First-principles data

rev-vdW-DF2 predicts that Ge$_2$H$_6$ adsorbate on the clean (111) surface of copper (molecular adsorption, coverage 1.14 nm⁻²) (remark: partly dissociated, with a bond stretched by over 18%; at best metastable, as a reacted form is lower in r2SCAN+rVV10) has a shortest Ge-Cu bond length between adsorbate and surface of 2.42 angstrom.